Simulation summary

formula & symmetry & system & method & remark & E_form [eV] \\
\hline
InGa3AlSb5 & Cm & neutral Sb vacancy (next to 4 Ga), 30-atom cell, from the pure elements & PBE+D4 & doubtful: it includes the strain energy of another functional's geometry & 2.85 \\
In2AlGaP3As & #38 & neutral P_As center, 32-atom cell, μi = μi(pure element) & r2SCAN & - & -0.14 \\
TiPtGe & #160 & neutral Pt_Ge center, -0.5% biaxial (111) strain, 24-atom supercell, elemental reference states & r2SCAN & - & 2.34 \\
InGa2Sb3 & #8 & neutral Ga_Sb center (next to 2 Ga and 2 In), 30-atom cell, μi = μi(pure element) & SCAN & doubtful: it includes the strain energy of another functional's geometry & 1.22 \\
titanium phosphide (TiP) & #194 & neutral V_P center (site 2 of 2), phosphorus-rich, 32 atoms/cell & PBEsol & - & 3.71 \\
TaMoN2 & #164 & neutral V_Mo center, 36-atom cell, μi = μi(pure element) & PBEsol & - & 1.28 \\
ordered NbS1.5Te0.5 & #156 & neutral V_Nb center (6-fold site), 24-atom cell, μi = μi(pure element) & PBE+D3(BJ) & - & 5.90 \\
Si3Ge2Sn & #156 & neutral V_Sn center, 24-atom cell, μi = μi(pure element) & PET-MAD-S 1.6 (machine-learned potential) & - & 2.23 \\
MoAl5 & #2 & neutral V_Mo center, molybdenum-rich, 36 atoms/cell & PBE & - & 2.91 \\
GaIn3O6 & R3 & neutral F interstitial, 40-atom cell, from the pure elements & revPBE & doubtful: it includes the strain energy of another functional's geometry & 1.47 \\
ScGaAl2N4 & #8 & neutral Sc_i center, 32-atom cell, μi = μi(pure element) & PET-OMAD-S (machine-learned potential) & - & 3.08 \\
HfTi2Si3C6 & #157 & neutral V_Ti center, 36-atom cell, μi = μi(pure element) & r2SCAN & - & 7.86 \\
tungsten diselenide (WSe2) & #194 & neutral Li_i center, -4.5% biaxial (0001) strain, 24-atom supercell, Se-rich conditions & PET-OMat-S+D3(BJ) (machine-learned potential) & - & -0.52 \\
Pt2Ga3 & P-3m1 & neutral Ga vacancy (11-fold site), 30-atom cell, Pt-rich & r2SCAN & - & 0.21 \\
B3Al3P5As & Pmm2 & neutral P vacancy (site 2 of 3), 24-atom cell, from the pure elements & PBE & - & 2.94 \\
W2Mo2S3Se5 & P3m1 & neutral W-on-Mo antisite (next to 3 S and 3 Se), 36-atom cell, from the pure elements & PBE+D3(BJ) & - & 0.26 \\
3C-silicon carbide & #216 & neutral Li_i center, silicon-rich, 54 atoms/cell & r2SCAN & doubtful: it includes the strain energy of another functional's geometry & 2.11 \\
ordered InP0.25As0.75 & #35 & neutral V_In center (site 4 of 4), 32-atom cell, μi = μi(pure element) & PBE & doubtful & 3.51 \\
ordered Ge0.1Si0.9 & #8 & neutral Ge_Si center (site 2 of 9), germanium-rich, 30 atoms/cell & vdW-DF2 & doubtful: it includes the strain energy of another functional's geometry & 0.34 \\
silica (SiO2) & #33 & neutral V_O center (site 1 of 2), oxygen-rich, 24 atoms/cell & PBE & - & 5.02 \\
Bi2ZrWO8 & #5 & neutral W_Bi center (site 2 of 2), 24-atom cell, μi = μi(pure element) & RPBE & doubtful: it includes the strain energy of another functional's geometry & 1.54 \\
Nb2CSn MAX phase & P63/mmc & neutral C interstitial, 32-atom cell, from the pure elements & PBEsol & - & 2.95 \\
Al4Hf2C5 & R-3m & neutral C vacancy (next to 3 Al and 3 Hf), 33-atom cell, from the pure elements & PBE & - & 1.07 \\
YAl2 & Fd-3m & neutral Y vacancy, 48-atom cell, Y-rich & r2SCAN+D3(BJ)-ATM & - & 2.72 \\